DFT results

SrAg9Zn2 in I41/amd, (101) surface | DFT (PBEsol) | work function Φ: 3.71 eV
(100)-oriented Sr5O4 surface in I4/m, No. 87 | DFT (r2SCAN) | work function Φ: 2.40 eV
(11-22)-oriented WC-type vanadium nitride surface in P-6m2, No. 187 | DFT (r2SCAN) | work function Φ: 3.28 eV; vs experimental value: VN (Fm-3m): work function = 2.75 eV (thermionic emission)
Zr2Al in I4/mcm, (111) surface | DFT (r2SCAN) | work function Φ: 3.77 eV
(001)-oriented Nb2S surface in P4/nmm, No. 129 | DFT (r2SCAN) | work function Φ: 4.12 eV
(20-1)-oriented Fe7Co4Ga surface in P-1, No. 2 | DFT (r2SCAN) | work function Φ: 4.86 eV
Fe4RhAl2 in R-3m, (01-15) surface | DFT (r2SCAN) | work function Φ: 3.81 eV
(001)-oriented ScRhSi surface in Pnma, No. 62 | DFT (r2SCAN) | work function Φ: 2.95 eV
(103)-oriented tetragonal tungsten disilicide surface | DFT (PBEsol) | work function Φ: 4.60 eV; vs experimental value: WSi2 (I4/mmm): work function = 4.62 eV
(101)-oriented SrSc2Pt3 surface in Pnma, No. 62 | DFT (r2SCAN) | work function Φ: 3.22 eV
(201)-oriented Sr2Pd2Sb surface in C2/c, No. 15 | r2SCAN+rVV10 | work function Φ: 2.95 eV
(001)-oriented LaScIr surface in P4/nmm, No. 129 | r2SCAN+rVV10 | work function Φ: 2.70 eV
(001)-oriented MoGeAs surface in C2/m, No. 12 | DFT (r2SCAN) | work function Φ: 4.99 eV
Ta3Ru4Cu in Im-3m, (100) surface | DFT (r2SCAN) | work function Φ: 3.41 eV
Y3Cu2 in Cmmm, (041) surface | DFT (r2SCAN) | work function Φ: 3.24 eV
(131)-oriented SrBi2 surface in Cmcm, No. 63 | r2SCAN+rVV10 | work function Φ: 3.74 eV
(0001)-oriented TlZrTe2 surface in P-3m1, No. 164 | DFT (r2SCAN) | work function Φ: 2.95 eV
Hf2Ti3Si4 in P41212, (100) surface | DFT (r2SCAN) | work function Φ: 4.16 eV
(021)-oriented Lu3Co2Si3 surface in Cmcm, No. 63 | DFT (r2SCAN) | work function Φ: 3.23 eV
(11-21)-oriented SrPd2Zn3 surface in P6/mmm, No. 191 | DFT (r2SCAN) | work function Φ: 3.39 eV
(130)-oriented Zr2Ni7 surface in C2/m, No. 12, spin-paired calculation | DFT (r2SCAN) | work function Φ: 4.27 eV
(310)-oriented Nb3B2 surface in P4/mbm, No. 127 | DFT (r2SCAN) | work function Φ: 4.10 eV; vs experimental value: Nb3B2 (P4/mbm): work function = 3.37 eV (298 K)
(201)-oriented MnFeGa surface in Pnma, No. 62 | DFT (r2SCAN) | work function Φ: 4.10 eV
ZrMoMn in Cmcm, (011) surface | DFT (r2SCAN) | work function Φ: 3.70 eV